First-principles data

TiF2Cl2 (No. 65), biaxial ε∥ = +1%, (010) plane / r2SCAN (remark: doubtful) / hole effective mass mh* harmonically averaged over directions 1.531 mₑ
GeScGaSe4 (No. 119) / PET-OMat-S (machine-learned potential) / frequency of the lowest Γ-point optical mode (negative values denote imaginary frequencies) -62.14 cm^-1
CdSn5O6 (No. 25) / LDA (remark: doubtful) / electronic density of states near the Fermi level (within about 0.4 eV) 0.131 states/eV per atom
Co3RuSi8 (No. 166), pressurized to 4 GPa / PBEsol / volume 12.8 Å³ per atom